{"compound": "a-InGaZnO (In:Ga:Zn = 1:3:2)", "system": "Zn atom (with a share of the trapped electrons; neighbours O at 2.03, 2.10 and 2.16 Å; nearest metal Ga at 2.45 Å; 1.16 Å from the defect) at an O vacancy (charge 0; the missing O was bonded to 1 Ga and 3 Zn; nearest metals Zn at 1.2 Å, Ga at 1.4 Å, Zn at 3.0 Å, Zn at 3.2 Å and Ga at 3.2 Å)", "method": "HSE06 ΔSCF on r²SCAN geometries", "remark": "not checked against measurements; a learned potential made the glass; includes a lasting rearrangement of the glass", "XPS chemical shift ΔEb of the Zn 2p level relative to its mean in the defect-free film [eV]": 0.19}
{"compound": "GB diffusion of Ti in the Σ5 (210)[001] symmetric tilt GB of fcc Cu", "method": "PBEsol", "remark": "the same calculation in r2SCAN missed its lab check; may depend on the cell's width", "Ti–V pair migration energy along [12̄0] (Cu sites) [eV]": 1.71}
{"compound": "a bilayer of GaSe-type Ga2SeTe (Se-Ga-Ga-Te from the bottom) in AbbA CbbC stacking", "system": "sites lettered from the bottom, anions in capitals", "method": "optB86b-vdW", "remark": "not checked against measurements", "VB edge position relative to E_vac on the upper side [eV]": -4.967, "conduction band minimum relative to the top vacuum level [eV]": -4.081}
{"compound": "gaseous Cr(CO)4(PF3)", "system": "name: tetracarbonyl(trifluorophosphine)chromium", "method": "binary-encounter-Bethe (BEB) theory on Hartree-Fock orbitals with an ωB97M-V threshold", "remark": "not checked against measurements", "maximum total electron-impact ionization cross section [Å²]": 18.6, "peak position of the electron-impact ionization cross section [eV]": 104}
{"compound": "vacancy-compensated Zn-doped Pca2₁ ZrO₂, Zn on 3.12% of cation sites and vacancies on 1.56% of O sites", "system": "-2% biaxial strain relative to the polar phase's (111) plane, lowest-energy orientation for this phase, one Zr₃₁ZnO₆₃ SQS cell", "method": "r²SCAN+rVV10", "remark": "not checked against measurements", "minimum pseudocubic lattice parameter [Å]": 5.028, "middle pseudocubic lattice parameter [Å]": 5.061, "longest pseudocubic axis [Å]": 5.222}
{"compound": "hydrogenated amorphous silicon carbide (a-SiC:H, 42 at.% H, Si₄₀C₄₄H₆₀ cell)", "system": "reaction Si-H + HBr → Si-Br + H2 of one molecule with one Si-H bond, at one 1.49 Å bond picked for a low transition state, with the attacked Si bonded to 1 H and 3 C, and the leaving H to 1 Si, at the transition state", "method": "r²SCAN+rVV10", "remark": "the glass is a bond-switching model", "wavenumber of the imaginary mode with the remaining glass immobilised [cm⁻¹]": 252, "r(Si_attacked–H_leaving) [Å]": 1.92, "distance between the attacked Si and the Br of the molecule [Å]": 2.99, "separation between the incoming molecule's Br and the transferred H [Å]": 2.17, "distance d between the departing hydrogen and the hydrogen being transferred [Å]": 0.80}
{"compound": "the reaction Si2Cl6* → 2 SiCl3* on Si-terminated NbSi2(10-12) precovered with 16.9 Nb per nm²", "system": "1.53 nm² cell", "method": "optB88-vdW//rev-vdW-DF2", "remark": "the same calculation in rev-vdW-DF2 missed its lab check on clean surfaces' barriers; the surface itself rearranges; the layer rearranges into a lower form than its reference; the layer is metastable; the clean surface's value is doubtful; only an estimate, as no saddle converged; a reactant or product has no intact minimum", "TS energy shift, covered minus clean surface, gas-referenced [eV]": -1.83}
{"compound": "CH₃CH₂I on EtCp-precovered Mo(110) (2.3 EtCp/nm²)", "system": "slab area 1.75 × 10⁻¹⁴ cm² per cell", "method": "rev-vdW-DF2", "shortest adsorbate-to-substrate I–Mo bond distance [Å]": 2.79, "internal C-H bond length of the adsorbate [Å]": 1.10, "C–C bond length in the adsorbate [Å]": 1.51, "internal C-I bond length of the adsorbate [Å]": 2.36}
{"compound": "bare Ir(111)", "system": "surface Ir atom (bonded to 9 Ir, and to Cl of the adsorbate; level with the adsorbate-free surface's top heavy atom; one of 6 alike) beside the adsorbed product of the step MoCl4* → MoCl3* + Cl* (earlier: MoCl5 dissociates at its bond to Cl), coverage 0.98 per nm²", "method": "r²SCAN+rVV10", "remark": "the product may have lower forms", "shortest Ir–Ir bond [Å]": 2.66, "upper end of the Ir–Ir bond-length range [Å]": 2.78, "Ir–Cl bond length to the adsorbate [Å]": 2.44}
{"compound": "interstitial H near the interface of pseudomorphic Si on Si0.75Ge0.25(001)", "system": "bonded to 2 Si (charge +1) or 1 Si (charge -1), 4.1 Å into Si from interface 1", "method": "HSE06", "remark": "one site in one model; this method missed its lab check", "isotropic Si-29 hyperfine coupling constant of the atom with the largest spin density, charge state 0 [MHz]": -117.5}
{"compound": "Fe", "space_group": "Im-3m", "system": "cleavage through a sheet of Al on Fe sites in the (100) plane, 3.22 Al per nm² or 1 per 4 primitive cells of the plane, neutral cell, cut between atomic planes 1.39 Å apart", "method": "PBEsol", "remark": "this method missed its lab check", "change in relaxed work of separation per Al atom (bulk-to-surface segregation energy, negative if embrittling) [eV]": -1.00, "relative change in relaxed W_sep vs. the pure crystal [%]": -8.3}
{"compound": "germanium-doped Hf₀.₇₅Zr₀.₂₅O₂ in the polar Pca2_1 phase, Ge on 6.25% of cation sites", "system": "fully relaxed, single Hf₂₃Zr₇Ge₂O₆₄ SQS", "method": "r²SCAN+rVV10", "average Bader charge of Ge [e]": 2.52, "average Bader charge of Hf [e]": 2.73, "average Bader charge of Zr [e]": 2.69, "average Bader charge of O [e]": -1.35}